Computed values

## tetragonal AlFe2Ti [P4/mmm]
r²SCAN results
calculated E_g: 0.00 eV